Computed values

bare RuAl(110), surface Ru atom (bonded to 6 Al and 4 Ru, and to Cl of the adsorbate; level with the adsorbate-free surface's top heavy atom; one of 4 alike) beside reacted SiMeCl3 (split into CH3Si (on Al and Ru) and 3 × Cl (on Al and Ru)), coverage 1.00 per nm² | PBEsol ΔSCF on r2SCAN+rVV10 geometries (remark: its lab check passed, but had no case like this; other products may be lower) | Ru 3d5/2 chemical shift referenced to the substrate's own Ru 3d5/2 line -0.08 eV